Calculated properties

Formula & Symmetry & System & Theory & Remark & WF [eV] & experimental value \\
\hline
Heusler TiRu2Al & Fm-3m & (110) surface, 12.8 Å film & DFT (LDA) & - & 4.91 & - \\
rhombohedral AlSb & R-3m, No. 166 & two-dimensional structure, 1 monolayer & r2SCAN+D4 & doubtful & 4.34 & AlSb (zincblende, F-43m): work function = 4.86 eV \\
(1 1 0) tetragonal TiMoN surface & I4$_{1}$md, No. 109 & thickness t = 4.4 Å & DFT-PBE & - & 3.63 & - \\
ordered GaSe$_{0.5}$S$_{0.5}$ & - & point defect $\mathrm{Br_{Se}}$ in a sheet, 1 out of 8 & DFT-PBE & doubtful: the k-mesh, or the interpolation on it, may be too coarse & 3.88 & - \\
(1 0 0) orthorhombic Ti$_{2}$PtNiSi$_{2}$ surface & Pmn2$_{1}$, No. 31 & thickness t = 3.7 Å & DFT-r2SCAN & - & 4.43 & - \\
(1 1 0) tetragonal Mn$_{2}$NiAu surface & P4/mmm, No. 123 & thickness t = 4.2 Å & DFT-PBE & - & 4.35 & - \\
(0 1 0) monoclinic Sn$_{2}$Si$_{2}$Ge$_{3}$C surface & Cm, No. 8 & thickness t = 3.9 Å & DFT-r2SCAN & - & 4.65 & - \\
NbSe$_{2}$ & - & point defect $\mathrm{V_{Nb}}^{0}$ in a sheet, 36-atom host supercell & DFT-PBE & - & 5.45 & - \\